Calculated properties

At the CAM-B3LYP level, ZnHg2CdTe4 (space group I-4, #82) (under biaxial strain of +1.6% in the (001) plane) shows a calculated smallest direct gap of 2.830 eV.